With HSE06, we obtain for a defect pair of a La substitutional on Hf and a C substitutional on O (LaHf–CO) in monoclinic HfO2 (O site type: 4 × Hf at mean 2.20 Å, spin polarization 1 μB at q = 0 and 0 μB at q = -1) a mass-weighted displacement ΔQ between the charge states (0/-1) of 2.84 amu^½ Å and a largest displacement of an atom between the charge states (0/-1) of 0.14 Å.
With DD-r2SCAN, we obtain for Cr on La's site in hexagonal La2O3 (P-3m1) (net spin 5 μB at charge -2 and 4 μB at charge -3) (remark: one charge is never the lowest (negative U); the spin is unsure; it has rearranged away from the named sites) a mass-weighted displacement ΔQ between the charge states (-2/-3) of 6.68 amu^½ Å and a largest displacement of an atom between the charge states (-2/-3) of 0.56 Å.
Calculations on C on O's site in MgO (Fm-3m) (net spin 1 μB at charge +3 and 2 μB at charge +2, in a metastable form at charge +3) with DD-r2SCAN (remark: it has rearranged away from the named sites; one charge is never the lowest (negative U)) yield a mass-weighted displacement ΔQ between the charge states (+3/+2) of 5.80 amu^½ Å and a largest displacement of an atom between the charge states (+3/+2) of 1.09 Å.
Calculations on interstitial Cu in alpha-Al2O3 (R-3c) (net spin 0 μB at charge +1 and 1 μB at charge 0) with DD-r2SCAN (remark: one charge is never the lowest (negative U)) yield a mass-weighted displacement ΔQ between the charge states (+1/0) of 2.92 amu^½ Å and a largest displacement of an atom between the charge states (+1/0) of 0.29 Å.
Calculations on S on Si's site next to Se on Si's site in diamond cubic Si (Fd-3m) (net spin 1 μB at charge +1 and 0 μB at charge 0) with HISS (remark: depends on the cell's size) yield a mass-weighted displacement ΔQ between the charge states (+1/0) of 0.42 amu^½ Å and a largest displacement of an atom between the charge states (+1/0) of 0.02 Å.
With r²SCAN, we obtain for a N substitutional on O (NO) in HfSiO4 (I41/amd, No. 141) (total spin moment of 0 μB in the +1 charge state and 1 μB in the 0 charge state) (remark: one charge is never the lowest (negative U); the same atoms are lower as another defect; the spin is unsure) a mass-weighted displacement ΔQ between the charge states (+1/0) of 5.78 amu^½ Å and a largest displacement of an atom between the charge states (+1/0) of 0.86 Å.
Calculations on a Pt substitutional on Al (PtAl) in wurtzite AlN (P63mc, No. 186) (total spin moment of 3 μB in the 0 charge state and 2 μB in the -1 charge state) with HISS yield a mass-weighted displacement ΔQ between the charge states (0/-1) of 1.49 amu^½ Å and a largest displacement of an atom between the charge states (0/-1) of 0.13 Å.
With HSE06, we obtain for Si_Hf near the o-Hf0.5Zr0.5O2(100)/a-SiO2 interface (layer: amorphous SiO2, distance from interface 1: 0.1 Å, bonded atoms: 6 O) (remark: one site in one model; includes a wider rearrangement of the stack; not converged with the cell's size; this method missed its lab check; includes rebonding) a mass-weighted displacement ΔQ between the charge states (0/-2) of 15.0 amu^½ Å.